{"formula": "amorphous phase of InGaZnO4 (3 K/ps quench)", "case": "O atom (neighbours Ga at 1.83 Å (which has 5 O), In at 2.11 Å (5 O), In at 2.20 Å (6 O)), melt-quench model no. 1, without defects, 1 eV smearing, energy calibration from the experimental ZnO peak position", "xc": "LAK with a full core hole on r2SCAN geometries", "remark": "not checked against measurements; a learned potential made the glass", "oxygen K-edge photoabsorption cross section at peak 1 of 2 [Mb]": 0.89, "X-ray absorption cross-section σ at the 2nd of 2 O K-edge peaks [Mb]": 1.06}